Computed values

formula & space group & case & method & remark & conduction-band effective mass [m_e] \\
\hline
hafnium zirconate (HfZrO$_{4}$) & I4$_{1}$/a & -0.8% uniaxial strain along [001] & optB88-vdW & - & 0.84 \\
SrCaSi & Pnma & +2% biaxial strain in the (001) plane & r²SCAN & - & 0.31 \\
germanium(IV) selenide (GeSe$_{2}$) & P3$_{2}$21 & - & LDA & - & 0.49 \\
Al$_{3}$PAs$_{2}$ & P3m1 & - & LDA & - & 0.32 \\
GeSn$_{5}$N$_{8}$ & F$\bar{4}$3m & -3% uniaxial strain along [001] & SCAN & - & 0.13 \\
cadmium metasilicate (CdSiO$_{3}$) & C2/m & -4.5% biaxial strain in the (100) plane & PBE & - & 0.46 \\
GeSi2O6 & C2 & -2% biaxial strain in the (001) plane & PBE+D3(BJ) & - & 0.63 \\
ScTlMo$_{2}$O$_{8}$ & P$\bar{3}$m1 & +2.4% uniaxial strain along [0001] & GLLB-SC & doubtful & 1.91 \\
Ga3AlN4 & Pm & +1.2% uniaxial strain along [010] & PBEsol & - & 0.21 \\
CdZnSSe & P3m1 & - & PBEsol & - & 0.10 \\
R-phase BFO & - & - & PBE & doubtful & 8.10 \\
GaAl$_{3}$O$_{6}$ & R3 & +2.4% biaxial strain in the (0001) plane & PBE & - & 0.35 \\
bixbyite Al2O3 & Ia-3 & - & PBE & - & 0.37 \\
LiTa$_{3}$O$_{8}$ & Pmmn & - & PBE & - & 1.05 \\
YIn$_{2}$N$_{3}$ & P$\bar{3}$m1 & - & PBEsol & - & 0.13 \\
NaBiHfTiO$_{6}$ & F$\bar{4}$3m & - & PBEsol & doubtful & 0.28 \\
sodium lanthanum titanate (NaLaTi$_{2}$O$_{6}$) & P4/mmm & - & PBEsol & - & 0.57 \\
Li$_{8}$PbGeO$_{8}$ & Amm2 & - & PBEsol+U & - & 0.62 \\
platinum diphosphide (PtP$_{2}$) & C2/c & - & r²SCAN & doubtful: the gap is so narrow that the bands may be inverted & 0.10 \\
Hf3TiSe8 & - & sheet, +1% uniaxial strain in its plane, at right angles to a shortest lattice vector, other dimensions held & GLLB-SC & - & 0.50 \\
Na2LiS3 & Amm2 & +1% biaxial strain in the (001) plane & PBEsol & - & 0.34 \\
GeSi$_{3}$O$_{8}$ & C2/m & - & r²SCAN & - & 0.47 \\
SnSi$_{3}$O$_{8}$ & C2 & - & optB88-vdW & - & 0.70 \\
Sr$_{3}$HfTiO$_{7}$ & I4mm & +1% biaxial strain in the (110) plane & PBEsol & - & 0.65 \\
Hf$_{4}$SSe$_{7}$ & Cm & - & PBE & doubtful: the gap is so narrow that the bands may be inverted & 0.42 \\
W2Mo2S3Se5 & P3m1 & +1.5% biaxial strain in the (0001) plane, other dimensions held & PBE+D3(BJ) & - & 0.72 \\
lithium indium sulfide (LiInS$_{2}$) & R3m & - & PBE & - & 0.19 \\
Y2InGaO6 & P-6m2 & +2% uniaxial strain along [1-100], other dimensions held & PBEsol & - & 0.37 \\
KScZr2O6 & Amm2 & - & r²SCAN & - & 1.63 \\
WMoO6 & Cmm2 & +3% uniaxial strain along [001], other dimensions held & PBEsol & doubtful & 0.36 \\
dipotassium sodium aluminum hexafluoride (K$_{2}$NaAlF$_{6}$) & Fm$\bar{3}$m & +1.5% biaxial strain in the (111) plane, other dimensions held & GLLB-SC & - & 0.61 \\
titanium orthosilicate (TiSiO$_{4}$) & R3m & - & PBE+U & doubtful & 3.62 \\